Calculated properties

Within r2SCAN+rVV10, a wurtzite Zn0.67Mg0.33O(0001) film sandwiched between two Au(111) electrodes under short-circuit boundary conditions (8 cation layers thick, ordered alloy with zigzag minority-cation chains, fcc Au strained to match the film, abrupt interfaces, single domain, layers numbered from the interface the polarization points away from) (remark: not checked against measurements; an electrode reconstructed) is found to have a cation–anion polar displacement along the film normal in cation plane 7 of 0.59 Å and a cation–anion polar displacement along the film normal in cation plane 8 of 0.65 Å.